* BiTe₂Tl, (112̄0) surface slab, about 11 Å thick, with Sc for the outermost Bi: PBEsol mean distance to the nearest neighbour 3.003 Å, height between the outermost atoms 9.124 Å, distance from a replaced site to the nearest atom of the rest of the film 2.792 Å
* trigonal Mg₂O₃Zn in P3̄m1, (101̄0) face, 5.2 Å film: PBEsol mean distance to the nearest neighbour 1.968 Å, distance between the film's outermost nuclei 4.423 Å, shortest distance between two atoms 1.894 Å
* orthorhombic NiSi₂Zr in Pmn2₁, (100) face, 7.7 Å film: PBE mean distance to the nearest neighbour 2.433 Å, distance between the film's outermost nuclei 6.078 Å, shortest distance between two atoms 2.305 Å
* tetragonal LaNaO₂ in I4₁/amd, (110) face, 5.1 Å film: PBE mean distance to the nearest neighbour 2.266 Å, distance between the film's outermost nuclei 3.260 Å, shortest distance between two atoms 2.214 Å
* rutile GeO₂ in P4₂/mnm, (101) face, 7.3 Å film: r2SCAN mean distance to the nearest neighbour 1.786 Å, distance between the film's outermost nuclei 6.660 Å, shortest distance between two atoms 1.745 Å
* orthorhombic GeNiPtSi in Pmc2₁, (010) face, 17.9 Å film: PBE mean distance to the nearest neighbour 2.376 Å, distance between the film's outermost nuclei 16.58 Å, shortest distance between two atoms 2.321 Å
* tetragonal CNTiV in P4/mmm, (110) face, 10.4 Å film: r2SCAN mean distance to the nearest neighbour 2.029 Å, distance between the film's outermost nuclei 8.600 Å, shortest distance between two atoms 1.919 Å
* Ga3Sc2AlN6 in P31m, (10-10) surface, 4.9 Å film: PBEsol mean distance to the nearest neighbour 1.908 Å, distance between the film's outermost nuclei 3.406 Å, shortest distance between two atoms 1.859 Å